{"formula": "Zr6InBi", "sg": "Pm-3", "xc": "r²SCAN", "E_f [eV atom⁻¹]": -0.3}
{"formula": "ScNbCoZn", "sg": "P4mm", "xc": "r²SCAN", "E_f [eV atom⁻¹]": -0.1}
{"formula": "Ni6In2BiSb", "sg": "P-6m2", "xc": "MACE-MPA-0 (machine-learned potential)", "E_f [eV atom⁻¹]": 0.0}
{"formula": "LuHfNi2Ga4", "sg": "Amm2", "xc": "AM05", "remark": "doubtful: it includes the strain energy of another functional's geometry", "E_f [eV atom⁻¹]": -0.6}
{"formula": "VSiP", "sg": "P4/nmm", "xc": "LDA", "E_f [eV atom⁻¹]": -0.6}
{"formula": "CsTlRuBr6", "sg": "P42/mmc", "xc": "PET-OMat-S (machine-learned potential)", "E_f [eV atom⁻¹]": -0.9}
{"formula": "Co3CuAl4", "sg": "P4/mmm", "xc": "SevenNet-0 (machine-learned potential)", "E_f [eV atom⁻¹]": -0.5}
{"formula": "VMo3B4", "sg": "P-1", "xc": "r2SCAN-L", "remark": "doubtful: it includes the strain energy of another functional's geometry", "E_f [eV atom⁻¹]": -0.5}